Simulation summary

With phonons alone in r2SCAN, at 300 K, we obtain for CGa2Ta4 [Pbam, #55] an electronic mean free path ℓ at T = 300 K calculated with r²SCAN of 4.4 nm.
With phonons alone in r2SCAN, at 300 K, we obtain for AuBe3Ir2 [P4/mmm, #123] an electronic mean free path ℓ at T = 300 K calculated with r²SCAN of 28.2 nm.
With phonons alone in r2SCAN, at 300 K, we obtain for La2Dy3Pt4 [P21/c] an electronic mean free path ℓ at T = 300 K calculated with r²SCAN of 2.0 nm.
Calculations on Ag3Cd [I4/mmm] with phonons alone in r2SCAN, at 300 K yield an electronic mean free path ℓ at T = 300 K calculated with r²SCAN of 30.2 nm.
With phonons alone in r2SCAN, at 300 K, we obtain for CV2Zn MAX phase an electronic mean free path ℓ at T = 300 K calculated with r²SCAN of 5.6 nm.
Calculations on Al4Ni3Rh [P4/mmm, #123] with phonons alone in r2SCAN, at 300 K yield an electronic mean free path ℓ at T = 300 K calculated with r²SCAN of 19.7 nm.
Calculations on NiPdTe [Pnma] with phonons alone in r2SCAN, at 300 K yield an electronic mean free path ℓ at T = 300 K calculated with r²SCAN of 6.6 nm.
With phonons alone in r2SCAN, at 300 K, we obtain for Li4Sn [R-3m, #166] an electronic mean free path ℓ at T = 300 K calculated with r²SCAN of 7.1 nm.